Simulation summary

TASK gives interstitial H near the interface of nitrided SiO2 on Si0.75Ge0.25(110) strained to Si (0.5 Å into the amorphous SiO2 from interface 1, bonded to 1 N at charge +1, bonded to 1 Si at charge -1) (remark: one site in one model; the same calculation in HSE06 missed its lab check) a thermodynamic charge transition level ε(+1/-1) referenced to the Si$_{0.75}$Ge$_{0.25}$ valence band maximum of 0.71 eV. TASK predicts that interstitial H near the interface of pseudomorphic Si on Si0.75Ge0.25(001) (4.1 Å into the Si from interface 1, bonded to 2 Si at charge +1, bonded to 1 Si at charge -1) (remark: one site in one model; a metastable level in HSE06; the same calculation in HSE06 missed its lab check) has a thermodynamic charge transition level ε(+1/0) referenced to the Si$_{0.75}$Ge$_{0.25}$ valence band maximum of 0.52 eV and a thermodynamic charge transition level ε(0/-1) referenced to the Si$_{0.75}$Ge$_{0.25}$ valence band maximum of 0.42 eV. r2SCAN meta-GGA predicts that a Si vacancy near the interface of HfO$_{2}$/SiO$_{2}$ on Si$_{0.75}$Ge$_{0.25}$(001) pseudomorphically strained to Si (1.6 Å into the Si0.75Ge0.25 from interface 4, the lower (001) face of Si0.75Ge0.25 against SiO2, at a site bonded to 4 Si) (remark: one site in one model; includes a wider rearrangement of the stack; not converged with the cell's size; the same calculation in HSE06 missed its lab check) has a thermodynamic charge transition level ε(0/-1) referenced to the Si$_{0.75}$Ge$_{0.25}$ valence band maximum of 0.22 eV.